Computed values

Task: estimate the HSE06 hybrid DFT result for the point defect Sn_Ga (site 1 of 3) in monoclinic Ga3Al3AsSb5 (Pm) (1 in 6) (remark: doubtful: it includes the strain energy of another functional's geometry).
Answer: substitution energy 1.28 eV

Task: estimate the r2SCAN meta-GGA result for the point defect Al_Cu (4-fold site) in mcbirneyite (Cu3V2O8) (1 in 6).
Answer: substitution energy -5.00 eV

Task: estimate the r2SCAN+SOC result for the point defect Ru_Nb (next to 2 Au and 12 Nb) in tetragonal Nb3Au2 (I4/mmm) (1 in 15).
Answer: substitution energy 0.18 eV

Task: estimate the MACE-MPA-0 (machine-learned potential) result for the point defect Se_N in monoclinic Ba3NF3 (P21/m) (1 in 4).
Answer: substitution energy -2.09 eV

Task: estimate the DFT-LDA result for the point defect Ru_Ta in L12 TaCo3 (Pm-3m) (1 in 8) (remark: doubtful: it includes the strain energy of another functional's geometry).
Answer: substitution energy 1.93 eV

Q: What does MACE-MPA-0 (machine-learned potential) give for the point defect Ga_In in tetragonal Sr2Cu3InGe4 (P-4m2) (1 in 4)?
A: The substitution energy is -0.27 eV.

Q: What does DFT (PBEsol) give for the point defect Cr_Sn in L21 MnCo2Sn (1 in 8)?
A: The substitution energy is 1.00 eV.

Q: What does r2SCAN meta-GGA give for the point defect Sn_Sb (5-fold site) in orthorhombic La2PtNi4Sb3 (C222) (1 in 9)?
A: The substitution energy is 0.62 eV.